Simulation summary

At the r2SCAN+rVV10 level, SnCdO2 (P21/m) (on the lattice of SnZnO2) shows a calculated smallest direct gap of 1.091 eV.